Simulation summary

Within r2SCAN meta-GGA, a Ga atom (neighbours O at 1.88, 1.92, 1.93, 1.94 and 1.97 Å; nearest metal Ga at 2.79 Å; 2.29 Å from the defect) at interstitial H (charge +1; as a hydroxyl; nearest metals Ga at 2.3 Å, Ga at 2.3 Å, Ga at 2.5 Å, Ga at 3.3 Å and Ga at 3.3 Å) in amorphous gallium-zinc oxide (5:1 Ga:Zn) (remark: such values missed their lab check; a learned potential made the glass) is found to have a quadrupole coupling C_Q of ⁷¹Ga of 24.7 MHz and a field-gradient asymmetry η of 0.48.